Simulation summary

Q: What does r2SCAN give for Ba5 Ca1 Mg3 Sr3 (space group Cmm2)?
A: The mean distance from Ca to its 13 nearest neighbours is 4.089 Å.